crystal, space group, method, permittivity at 633 nm (ε1), permittivity at 633 nm (ε2)
cubic V6MnIn, Pm-3, r²SCAN, -8.6, 27
monoclinic ScHfPd4, C2/m, r²SCAN, 3.1, 9.8
HfTa4Mo, C2/m, r²SCAN, -4.2, 17
cubic V6WGe, Pm-3, r²SCAN, -4.4, 30